First-principles data

At the transition-state theory on HSE06-D3(BJ)//r2SCAN+rVV10 (no better than guessing on published processes) level, the initial uptake of HfCl4 after the inhibitor butylphosphonic acid (100 Pa; a full layer wherever it stays) on Si(100)-(2×1):H with one H per dimer atom versus amorphous SiO2 with 4.1 OH nm⁻² (at 10 Pa precursor) (remark: r2SCAN+rVV10 missed its lab check on sticking probabilities; first steps on ideal surfaces, not a film's selectivity; one patch of a glass that a learned potential made; the limits are for a further step that takes 1 s or no time; the slab has a lower form; this approach missed its lab check on selectivity; uptake on SiO2 may be too high) shows a lower bound on log10 of the uptake rate on hydrogen-terminated silicon relative to SiO2 at 150 °C of -16.5, a lower bound on log10 of the uptake rate on hydrogen-terminated silicon relative to SiO2 at 250 °C of -14.2, a lower bound on log10 of the uptake rate on hydrogen-terminated silicon relative to SiO2 at 350 °C of -12.6, an upper bound of log₁₀ of the uptake rate on hydrogen-terminated silicon relative to SiO2 at 150 °C of -10.7, an upper bound of log₁₀ of the uptake rate on hydrogen-terminated silicon relative to SiO2 at 250 °C of -9.5 and an upper bound of log₁₀ of the uptake rate on hydrogen-terminated silicon relative to SiO2 at 350 °C of -8.7.